Simulation summary

| formula | space group | method | lowest optical phonon at the zone centre (negative if imaginary) [cm⁻¹] |
|---|---|---|---|
| Bi2S2Se | R3m | r2SCAN+D3(BJ) | 40.19 |
| Fe2Co3In | C2/m | PET-OMat-S (machine-learned potential) | 118.2 |